First-principles data

Q: What does PBEsol give for ScYAl2N4 (Pm)?
A: The density ρ is 3.851 g cm⁻³, the mean NN distance is 1.953 angstrom, the unit-cell parameter a is 5.284 angstrom, the b-axis lattice constant is 3.387 angstrom, the lattice parameter c is 5.876 angstrom and the interaxial angle β in the conventional cell is 90.17 degrees.